Calculated properties

Tl(0001) on HfSiO4(101) (zircon structure)
functional: r²SCAN+rVV10 with HSE06 band edges
ΦBn: 3.25 eV

cubic TiN(100) contact to rhombohedral RbTbS2(10-14)
functional: r²SCAN+rVV10 with HSE06 band edges
remark: this method failed a lab check: a barrier's change between two metals on one substrate; 4f levels left out
ΦBn: 0.505 eV
ΦBp: 2.62 eV

cubic Ni3Ge(100) contact to cubic LaAlO3(100)
functional: r²SCAN+rVV10 with HSE06 band edges
remark: this method failed a lab check: a barrier's change between two metals on one substrate
ΦBn: 1.57 eV
ΦBp: 3.30 eV

cubic RuAl(110) contact to orthorhombic ZrO2(110)
functional: r²SCAN+rVV10 with HSE06 band edges
remark: this method failed a lab check: a barrier's change between two metals on one substrate
ΦBn: 2.14 eV
ΦBp: 3.36 eV

Pb on GaAs(001)
functional: r²SCAN with HSE06 band edges
remark: this method failed a lab check: a barrier's change between two contacts on one III–V crystal; this method failed a lab check: a barrier's change between two nitrides or other such compounds on Si or Ge
ΦBn: 1.01 eV
ΦBp: 0.211 eV
lab value: Pb on GaAs: Schottky barrier for electrons = 0.91 eV (n-type, C-V), Schottky barrier for holes = 0.52 eV (p-type, I-V)

orthorhombic W2C(010) contact to orthorhombic Ca2Ga2O5(010)
functional: r²SCAN+rVV10 with HSE06 band edges
remark: this method failed a lab check: a barrier's change between two metals on one substrate
ΦBn: 0.881 eV
ΦBp: 3.12 eV

TaN(10-10) [P-62m] contact to trigonal La2O3(0001)
functional: r²SCAN+rVV10 with HSE06 band edges
remark: this method failed a lab check: a barrier's change between two metals on one substrate
ΦBn: 1.47 eV
ΦBp: 3.80 eV

Fm-3m Au(111) on R-3m B6P(0001), fit 3
functional: r²SCAN+rVV10 with HSE06 band edges
remark: this method failed a lab check: a barrier's change between two metals on one substrate
ΦBn: 1.44 eV
ΦBp: 1.76 eV

hexagonal Ti2AlC(0001) contact to rhombohedral RbSmO2(0001)
functional: r²SCAN+rVV10 with HSE06 band edges
remark: this method failed a lab check: a barrier's change between two metals on one substrate; 4f levels left out
ΦBn: 4.20 eV
ΦBp: 0.685 eV

Bi(0001)–monolayer MoS2 interface
functional: r²SCAN+rVV10 with HSE06 band edges
remark: this method failed a lab check: a barrier's change between two contacts, against spectra
ΦBn: 0.211 eV
ΦBp: 1.87 eV

I4/m Ta4N5(100) on F-43m SiC(100)
functional: r²SCAN+rVV10 with HSE06 band edges
remark: this method failed a lab check: a barrier's change between two metals on one substrate
ΦBn: 0.789 eV
ΦBp: 1.43 eV

tetragonal TiH2(101) contact to tetragonal ZnGeP2(101)
functional: r²SCAN+rVV10 with HSE06 band edges
remark: this method failed a lab check: a barrier's change between two metals on one substrate
ΦBn: 1.19 eV
ΦBp: 0.674 eV

TiAl(101)–CaO(001) (rock salt structure) interface
functional: r²SCAN+rVV10 with HSE06 band edges
ΦBn: 1.46 eV

monolayer phosphorene on Pb(111)
functional: r²SCAN+rVV10 with HSE06 band edges
remark: this method failed a lab check: a barrier's change between two contacts, against spectra
ΦBn: 0.358 eV
ΦBp: 1.16 eV

hexagonal NbN(10-10) contact to cubic MgS(100)
functional: r²SCAN+rVV10 with HSE06 band edges
remark: this method failed a lab check: a barrier's change between two metals on one substrate
ΦBn: 3.13 eV
ΦBp: 0.705 eV

P4/mmm MnPt(110) on Pnma YCuS2(100), fit 3
functional: r²SCAN+rVV10 with HSE06 band edges
remark: this method failed a lab check: a barrier's change between two metals on one substrate
ΦBn: 0.981 eV
ΦBp: 1.67 eV

Pm-3m Cu3Au(110) on F-43m GaN(110)
functional: r²SCAN+rVV10 with HSE06 band edges
remark: this method failed a lab check: a barrier's change between two metals on one substrate
ΦBn: 1.08 eV
ΦBp: 1.92 eV

TiN on GaAs(110)
functional: r²SCAN with HSE06 band edges
remark: this method failed a lab check: a barrier's change between two contacts on one III–V crystal; this method failed a lab check: a barrier's change between two nitrides or other such compounds on Si or Ge
ΦBn: 0.435 eV
ΦBp: 0.791 eV
lab value: TiN on GaAs: Schottky barrier for electrons = 0.61 eV (298 K, FATFET gate, oxygen-containing evaporated TiN film under Au, ideality factor 1.12, forward I-V)

cubic Au(111) contact to rhombohedral YOF(0001)
functional: r²SCAN+rVV10 with HSE06 band edges
remark: this method failed a lab check: a barrier's change between two metals on one substrate
ΦBn: 3.89 eV
ΦBp: 2.77 eV

trigonal Ta2C(0001) contact to tetragonal BiOF(001)
functional: r²SCAN+rVV10 with HSE06 band edges
remark: this method failed a lab check: a barrier's change between two metals on one substrate
ΦBn: 0.458 eV
ΦBp: 3.75 eV

cubic AuZn(100) contact to tetragonal Cu2CdGeTe4(001)
functional: r²SCAN+rVV10 with HSE06 band edges
remark: this method failed a lab check: a barrier's change between two metals on one substrate
ΦBn: 0.0880 eV
ΦBp: 0.437 eV

Fm-3m Au(111) on I4/mmm Ca2ZnN2(001)
functional: r²SCAN+rVV10 with HSE06 band edges
remark: this method failed a lab check: a barrier's change between two metals on one substrate
ΦBn: 1.27 eV
ΦBp: 0.324 eV

P63/mmc Mg(10-11) on I41/amd ScPO4(110), fit 2
functional: r²SCAN+rVV10 with HSE06 band edges
remark: this method failed a lab check: a barrier's change between two metals on one substrate
ΦBn: 1.33 eV
ΦBp: 5.38 eV

cubic Ag(100) contact to trigonal CaSb2O6(10-12)
functional: r²SCAN+rVV10 with HSE06 band edges
remark: this method failed a lab check: a barrier's change between two metals on one substrate
ΦBn: 1.28 eV
ΦBp: 3.52 eV

tetragonal PaAs2(001) contact to monoclinic Ag2SiS3(001)
functional: r²SCAN+rVV10 with HSE06 band edges
remark: this method failed a lab check: a barrier's change between two metals on one substrate
ΦBn: 0.835 eV
ΦBp: 1.67 eV

TaN(10-10) [P-6m2] contact to tetragonal HfO2(001)
functional: r²SCAN+rVV10 with HSE06 band edges
remark: this method failed a lab check: a barrier's change between two metals on one substrate
ΦBn: 2.69 eV
ΦBp: 3.61 eV

InGaP2(110)/TaN interface
functional: r²SCAN with HSE06 band edges
remark: this method failed a lab check: a barrier's change between two contacts on one III–V crystal; this method failed a lab check: a barrier's change between two nitrides or other such compounds on Si or Ge
ΦBn: 0.698 eV
ΦBp: 1.04 eV

cubic Ta(110) contact to hexagonal BaAgP(11-20), fit 2
functional: r²SCAN+rVV10 with HSE06 band edges
remark: this method failed a lab check: a barrier's change between two metals on one substrate
ΦBn: 0.0963 eV
ΦBp: 0.639 eV

hexagonal Er(10-10) contact to orthorhombic LaAsTe(001)
functional: r²SCAN+rVV10 with HSE06 band edges
remark: this method failed a lab check: a barrier's change between two metals on one substrate; 4f levels left out
ΦBn: -0.128 eV
ΦBp: 0.583 eV

cubic Ag(110) contact to orthorhombic ScAlO3(001), fit 4
functional: r²SCAN+rVV10 with HSE06 band edges
remark: this method failed a lab check: a barrier's change between two metals on one substrate
ΦBn: 2.96 eV
ΦBp: 3.58 eV

cubic Ag(110) contact to rhombohedral KNdS2(10-14)
functional: r²SCAN+rVV10 with HSE06 band edges
remark: this method failed a lab check: a barrier's change between two metals on one substrate; 4f levels left out
ΦBn: 0.595 eV
ΦBp: 2.48 eV

cubic HoAs(100) contact to trigonal Te(10-10)
functional: r²SCAN+rVV10 with HSE06 band edges
remark: this method failed a lab check: a barrier's change between two metals on one substrate; 4f levels left out
ΦBn: 0.566 eV
ΦBp: -0.154 eV